Calculated properties

- CoCuZn4Hg4 (space group Cmm2), -1.2% uniaxial strain along [100]: GGA-PBE density of states N(E) averaged over approximately EF ± 0.4 eV 0.305 states/eV per atom, strain energy 0.597 meV per atom, σ (uniaxial, tension positive) -0.771 GPa
- tetragonal Zn5S4Te (space group I-4m2), ε_biax = -4.5% in the (001) plane, all other strains zero: LDA strain energy 50.86 meV per atom, mean biaxial stress (tension positive) -9.629 GPa
- orthorhombic Sc2Sb2SeSTe4 (space group Imm2): GGA-PBEsol mass density 5.893 g/cm^3, average nearest-neighbor distance ⟨dNN⟩ 2.858 Å, lattice parameter along the a axis 4.056 Å, b 5.960 Å, c lattice constant 22.26 Å, average Sc-site bond length (6 nearest neighbors) 2.939 Å
- Cu2ZnGeTe4 (space group I-42m), -1% biaxial strain in the (100) plane: MS2 calculated band gap 0.00 eV
- Ta2CSi (space group Pmm2): GGA-PBE density of states N(E) averaged over approximately EF ± 0.2 eV 0.574 states/eV per atom, average vF 3.127 10⁵ m/s
- orthorhombic CuSrBaO3 (space group Imm2): GGA-PBE ΔHf -1.99 eV per atom
- tetragonal Co5Fe2 (space group I4/mmm): EAM (force field) lowest zone-center optical phonon frequency (negative if imaginary) 87.64 cm^-1
- Ba2PbTiO6 (space group Pmm2), -3.6% uniaxial strain along [100], other dimensions held: revTPSS CBM effective mass 0.27 mₑ
- AlCuAsI, 2D slab, biaxial in-plane strain ε = +2.4%: GGA-PBE calculated band gap 0.00 eV
- 1T-HfSe2 (space group P-3m1), +3% biaxial strain in the (0001) plane: r²SCAN+rVV10 (remark: without LO-TO splitting) top zone-centre optical mode 206 cm^-1
- monoclinic Si11C (space group Pm), -1% (001) biaxial strain: GFN1-xTB (tight binding) atomic volume 19.7 Å^3/atom
- triclinic CuH4CoO4 (space group P-1): LDA+U net magnetization 0.40 μB/atom
- Zr3Si3N8 (space group P-6): PET-OMat-S (machine-learned potential) (remark: without LO-TO splitting) top zone-centre optical mode 923 cm^-1
- monoclinic AlGa5P6 (space group Cm), +4.5% (001) biaxial strain: HSE06@PBE calculated direct band gap 1.622 eV
- ilmenite-type lithium metaniobate, +1.2% (0001) biaxial strain: GGA-PBEsol lowest zone-center optical phonon frequency (negative if imaginary) 166.5 cm^-1
- orthorhombic SnSiO4 (space group Imm2): HSE06@PBE calculated direct band gap 4.622 eV
- hexagonal LiNaSe2 (space group P6_3/mmc): PET-OMat-S (machine-learned potential) energy relative to the P3m1 ordering with 50% unlike pairs -10.17 meV per atom
- tetragonal Pd2SrGe2 (space group I4/mmm): GGA-PBEsol mass density 7.614 g/cm^3, average nearest-neighbor distance ⟨dNN⟩ 2.677 Å, lattice parameter along the a axis 4.366 Å, c lattice constant 10.20 Å, average Sr-site bond length (16 nearest neighbors) 3.356 Å; vs experiment: a = 4.42, c = 10.104 Å (ThCr2Si2 type, X-ray powder diffraction)
- cubic AgNbO3 (silver metaniobate) (space group Pm-3m): GGA-PBE calculated band gap 1.45 eV; vs experiment: AgNbO3 (phase not stated): band gap = 2.9 eV
- Ni2MnTl (space group Fm-3m): WC atomic volume 13.7 Å^3/atom
- tetragonal AlTaO4 (aluminum orthotantalate) (space group I4_1md), +1.5% (001) biaxial strain: HSE06@PBE calculated band gap 4.66 eV
- trigonal AlGaAsSb (space group P3m1), -1.6% (0001) biaxial strain: LDA lowest zone-center optical phonon frequency (negative if imaginary) 50.12 cm^-1
- monoclinic Cr3RbP5O19 (space group Cm): r²SCAN highest spin moment of any atom 2.390 Bohr magnetons
- cubic TiOS (space group F-43m): r²SCAN (remark: doubtful: it includes the strain energy of another functional's geometry) ΔHf -1.56 eV per atom